{"formula": "the gas-phase ion-pair formation e⁻ + GeCl2Br2 → GeClBr2⁺ + Cl⁻ + e⁻", "xc": "CCSD(T)//ωB97X-D3(BJ)", "remark": "not checked against measurements", "thermodynamic energy threshold E_thr at 0 K [eV]": 8.38}
{"formula": "the gas-phase dissociative electron attachment e⁻ + BH2(SiH3) → BH(SiH3) + H⁻", "xc": "B2GP-PLYP-D3(BJ)//ωB97X-D3(BJ)", "remark": "not checked against measurements", "thermodynamic energy threshold E_thr at 0 K [eV]": 3.73}
{"formula": "gas-phase dissociative ionization e⁻ + GeF4(OMe2) → GeF4 + Me2O⁺ + 2 e⁻", "xc": "r2SCAN-D4//ωB97X-D3(BJ)", "remark": "not checked against measurements", "thermodynamic energy threshold E_thr at 0 K [eV]": 9.97}
{"formula": "NO⁺ + Co(CO) + 2e⁻ fragmentation channel of gas-phase Co(CO)(NO) under electron impact", "xc": "B2GP-PLYP-D3(BJ)//ωB97X-D3(BJ)", "remark": "not checked against measurements", "thermodynamic energy threshold E_thr at 0 K [eV]": 11.26}
{"formula": "gas-phase dissociative electron attachment e⁻ + SnMe(OMe)3 → Sn(OMe)3 + CH3⁻", "xc": "B2GP-PLYP-D3(BJ)//ωB97X-D3(BJ)", "remark": "not checked against measurements", "thermodynamic energy threshold E_thr at 0 K [eV]": 2.86}
{"formula": "the gas-phase dissociative electron attachment e⁻ + InMe2(iBu) → InMe2 + iBu⁻", "xc": "B2GP-PLYP-D3(BJ)//ωB97X-D3(BJ)", "remark": "not checked against measurements", "thermodynamic energy threshold E_thr at 0 K [eV]": 2.57}
{"formula": "dissociative electron capture by gaseous Rh(SiH3)(CO)4 to form the Rh(SiH3)(CO)3⁻ anion and neutral CO", "xc": "r2SCAN-D4//ωB97X-D3(BJ)", "remark": "not checked against measurements", "thermodynamic energy threshold E_thr at 0 K [eV]": -0.92}
{"formula": "gas-phase dissociative ionization e⁻ + Sc(OMe)2 → Sc(OMe)⁺ + OCH3 + 2 e⁻", "xc": "CCSD(T)//ωB97X-D3(BJ)", "remark": "not checked against measurements", "thermodynamic energy threshold E_thr at 0 K [eV]": 11.18}
{"formula": "the gas-phase dissociative electron attachment e⁻ + SiH3 → SiH2⁻ + H", "xc": "ωB97M-V//ωB97X-D3(BJ)", "remark": "not checked against measurements", "thermodynamic energy threshold E_thr at 0 K [eV]": 1.84}
{"formula": "H⁺ fragment ion production via e⁻ + C2H4 → C2H3 + H⁺ + 2e⁻ in the gas phase", "case": "parent molecule: ethylene", "xc": "PBE0-D3(BJ)//ωB97X-D3(BJ)", "thermodynamic energy threshold E_thr at 0 K [eV]": 18.19}
{"formula": "gas-phase dissociative electron attachment e⁻ + AsPhCl2 → AsCl2⁻ + Ph", "xc": "r2SCAN-D4//ωB97X-D3(BJ)", "remark": "not checked against measurements; a ground state's spin is unsure", "thermodynamic energy threshold E_thr at 0 K [eV]": 1.24}
{"formula": "gas-phase EI fragmentation FeF3 + e⁻ → [FeF2]⁺ + F + 2e⁻", "xc": "CCSD(T)//ωB97X-D3(BJ)", "remark": "not checked against measurements", "thermodynamic energy threshold E_thr at 0 K [eV]": 14.47}
{"formula": "gas-phase dissociative ionization e⁻ + InMe2(iBu) → InMe(iBu) + CH3⁺ + 2 e⁻", "xc": "ωB97M-V//ωB97X-D3(BJ)", "remark": "not checked against measurements", "thermodynamic energy threshold E_thr at 0 K [eV]": 12.49}
{"formula": "dissociative electron capture by gaseous MoOCl(NH2) to give MoO(NH2) + Cl⁻", "xc": "r2SCAN-D4//ωB97X-D3(BJ)", "remark": "not checked against measurements; a ground state's spin is unsure", "thermodynamic energy threshold E_thr at 0 K [eV]": 0.88}
{"formula": "gas-phase dissociative ionization e⁻ + As(OEt)2 → As(OEt) + OEt⁺ (rearranged) + 2 e⁻", "xc": "PBE0-D3(BJ)//ωB97X-D3(BJ)", "remark": "not checked against measurements", "thermodynamic energy threshold E_thr at 0 K [eV]": 9.26}
{"formula": "the gas-phase dissociative ionization e⁻ + Si(NiPr2) → Si⁺ + NiPr2 + 2 e⁻", "xc": "PBE0-D3(BJ)//ωB97X-D3(BJ)", "remark": "not checked against measurements", "thermodynamic energy threshold E_thr at 0 K [eV]": 12.01}